Computed values

r²SCAN+rVV10 with HSE06 band edges predicts that Pm-3m SrTiO3(110) on Cmcm Sr2Ta2O7(010) has a band offset VBM(SrTiO<sub>3</sub>) − VBM(Sr<sub>2</sub>Ta<sub>2</sub>O<sub>7</sub>) of 0.813 eV and a band offset CBM(SrTiO<sub>3</sub>) − CBM(Sr<sub>2</sub>Ta<sub>2</sub>O<sub>7</sub>) of -0.209 eV.
r²SCAN+rVV10 with HSE06 band edges gives tetragonal CuInS<sub>2</sub>(110) covered by cubic PtP<sub>2</sub>(110) a band offset VBM(PtP<sub>2</sub>) − VBM(CuInS<sub>2</sub>) of -0.0247 eV and a band offset CBM(PtP<sub>2</sub>) − CBM(CuInS<sub>2</sub>) of 0.544 eV.
r²SCAN+rVV10 with HSE06 band edges predicts that cubic Ge(110) covered by orthorhombic Na<sub>3</sub>AgO<sub>2</sub>(112) has a band offset VBM(Na<sub>3</sub>AgO<sub>2</sub>) − VBM(Ge) of -0.894 eV and a band offset CBM(Na<sub>3</sub>AgO<sub>2</sub>) − CBM(Ge) of 0.729 eV.
r²SCAN+rVV10 with HSE06 band edges gives the cubic Tl2PtCl6(110)/cubic GaAs(110) interface a band offset VBM(Tl<sub>2</sub>PtCl<sub>6</sub>) − VBM(GaAs) of -1.72 eV and a band offset CBM(Tl<sub>2</sub>PtCl<sub>6</sub>) − CBM(GaAs) of -0.467 eV.
r²SCAN+rVV10 with HSE06 band edges predicts that cubic ZnSe(111)A covered by tetragonal TlInSe<sub>2</sub>(100) has a band offset VBM(TlInSe<sub>2</sub>) − VBM(ZnSe) of 1.22 eV and a band offset CBM(TlInSe<sub>2</sub>) − CBM(ZnSe) of -0.177 eV.
r²SCAN+rVV10 with HSE06 band edges gives hexagonal BaAgSb(11-20) covered by tetragonal AlInAs<sub>2</sub>(112) [zincblende (110)] a band offset VBM(AlInAs<sub>2</sub>) − VBM(BaAgSb) of -0.994 eV and a band offset CBM(AlInAs<sub>2</sub>) − CBM(BaAgSb) of 0.0492 eV.
r²SCAN+rVV10 with HSE06 band edges predicts that P-4m2 CdZnTe2(112) [zincblende (110)] on P42/mnm MgF2(100), fit 3 has a band offset VBM(CdZnTe<sub>2</sub>) − VBM(MgF<sub>2</sub>) of 5.89 eV and a band offset CBM(CdZnTe<sub>2</sub>) − CBM(MgF<sub>2</sub>) of -2.22 eV.
r²SCAN+rVV10 with HSE06 band edges predicts that Cmcm La3TaO7(110) on F-43m BeTe(111)A, fit 3 has a band offset VBM(La<sub>3</sub>TaO<sub>7</sub>) − VBM(BeTe) of -2.95 eV and a band offset CBM(La<sub>3</sub>TaO<sub>7</sub>) − CBM(BeTe) of -0.410 eV.